First-principles data

Pb5GeSe6 (space group P-62m) | HSE | calculated band gap: 0.36 eV
monoclinic SrAgVTe3 (space group P21/m, no. 11) | HSE (remark: doubtful) | calculated band gap: 0.34 eV
tetragonal BaCo2Si2 (space group I4/mmm, no. 139) | GGA-PBEsol | calculated band gap: 0.00 eV
monoclinic FePt2Ni8(100) (space group C2/m, no. 12), 6.2 Å film | r²SCAN | calculated band gap: 0.00 eV
ZrICl (space group Cm) | HSE06+D3(BJ) | calculated band gap: 0.78 eV
monoclinic Pb3S2Br2(001) (space group C2/m, no. 12), 7.6 Å film | HSE | calculated band gap: 2.44 eV
triclinic InGa3Al4Sb7As (space group P1, no. 1) | r²SCAN | calculated band gap: 0.43 eV
monoclinic AuAg6Zn2(001) (space group C2/m, no. 12), 9.5 Å film | HSE | calculated band gap: 0.00 eV
tetragonal ordered In0.5Ga0.5Te(101) (space group I4/mcm, no. 140), 10.4 Å film | LDA | calculated band gap: 0.00 eV
trigonal BaCaAg2Zn2 (space group P-3m1, no. 164) | HSE | calculated band gap: 0.00 eV
TaSn2S3Te3 (space group Cm) | LDA | calculated band gap: 0.00 eV
tetragonal CaIrCoSi2(100) (space group I-4m2, no. 119), 7.9 Å film | optB88-vdW | calculated band gap: 0.00 eV